Simulation summary

Within transition-state theory on rev-vdW-DF2//r²SCAN+rVV10, the reaction OH* + HexSH → C6H13S* + H2O (HexSH = hexanethiol) on amorphous SiO₂ with 4.1×10¹⁴ OH/cm² (lateral cell area 1.45 nm², under 10 Pa of gas) (remark: not checked against measurements; one patch of a glass that a learned potential made; the slab has a lower form) is found to have an EA (Arrhenius) for volatile product desorption at 250 °C of 0.24 eV and a 250 °C desorption rate constant of the gaseous product, as log10(k/s⁻¹) of 12.0. Within transition-state theory on HSE06-D3(BJ)//r²SCAN+rVV10, the reaction [C2H2N3]* + HfCl4 → Cl* + [C2H2N3]HfCl3 at a full inhibitor layer of 1,2,4-triazole (bound by triazole + NH2* → C2H2N3* + NH3; 3.4 per nm²), less one molecule per cell, on a-Si₃N₄ with 4.3 NH₂/nm² and 4.3 NH/nm² (lateral cell area 1.16 nm², under 10 Pa of gas) (remark: not checked against measurements; its edge-sharing tetrahedra may be unusually reactive; one patch of a glass that a learned potential made; the slab has a lower form; with estimated vibrations) is found to have an EA (Arrhenius) for volatile product desorption at 250 °C of 0.91 eV and a 250 °C desorption rate constant of the gaseous product, as log10(k/s⁻¹) of 9.3.